Simulation summary

compound	symmetry	system	functional	remark	energy of formation [eV/atom]
BiScO3 (bismuth scandate)	Pcca	-	MS1	-	-2.35
Pt8Cu	I4/mmm	-	DFT (LDA)	doubtful: it includes the strain energy of another functional's geometry	-0.02
Hf3Pt	Pm-3n	-	DFT-r2SCAN	-	-0.58
Fe3Pt4Si	I4/mmm	-	optB86b-vdW	doubtful: it includes the strain energy of another functional's geometry	-0.26
BaSiCl6	Fm-3m	-	DFT-PBEsol	-	-1.55
Nb4VRh5	P4/mmm	-	PET-OMat-S (machine-learned potential)	-	-0.39
Sn2Pb3Se2Te3	R-3m	-	PET-OMat-S (machine-learned potential)	-	-0.42
Nb2Ge3	C2/m	-	PET-OMat-S (machine-learned potential)	-	-0.23
Ca4SSe3	R-3m	-	DFT-r2SCAN	-	-2.35
Y2TiCoSi2	P-4m2	-	RPA@PBEsol	doubtful: it includes the strain energy of another functional's geometry	-0.67
La2Bi2In2O	I4/mmm	-	DFT-r2SCAN	-	-0.76
InAl4BAs6	P3m1	-	PET-MAD-S 1.6 (machine-learned potential)	-	-0.35
RhCo3P	Pm-3m	-	SCAN+rVV10	-	0.52
Ti2MoRuN4	P-6m2	-	SevenNet-l3i5 (machine-learned potential)	-	-0.74
HfSeBr2	R3m	-	MACE-MPA-0 (machine-learned potential)	-	-0.86
Sr2HfBiO6	R3	-	DFT-PBEsol	-	-2.66
MgGeSbAs	Ama2	C2 order with 58% unlike pairs	MACE-MPA-0 (machine-learned potential)	-	-0.12
Mg4Ag2Au4InHg	P2/m	-	DFT-HSE06	-	-0.39
NiTlS	C2/m	-	OFR2	doubtful: it includes the strain energy of another functional's geometry	-0.33
Cd5Be2Se2Te5	R3m	-	DFT-PBEsol	-	-0.33
BaY2N2	I4/mmm	-	DFT (LDA)	-	-1.53
Nb5Mo3	P4/mmm	-	PET-OMat-S (machine-learned potential)	-	-0.08
PdPtAuZn	I4/mmm	-	DFT (LDA)	-	-0.34
Li2HgSiS3Se	Cm	Cm order with 50% unlike pairs	PET-OMat-S (machine-learned potential)	-	-0.81
Ge4H11NO2Te	Pmn21	-	rVV10	-	0.00
In8P3Sb5	Cm	Cm-type order, 54% pairs of dissimilar atoms	PET-OMat-S (machine-learned potential)	-	-0.13
Hf4Fe3Pt	P4/mmm	-	DFT-PBEsol	-	-0.48
BaSrP2O6	Cm	-	DFT-r2SCAN	-	-2.61
Ce2PdPt5Al4	Cmmm	-	PET-OMat-S (machine-learned potential)	-	-1.01
Pb3SnBeTe5	R3m	-	DFT-r2SCAN	doubtful: it includes the strain energy of another functional's geometry	-0.27
ZrTeBrI	R3m	-	r²SCAN+D3(BJ)	-	-0.82
Zr3TaV8	R3m	-	DFT-HSE06	-	0.05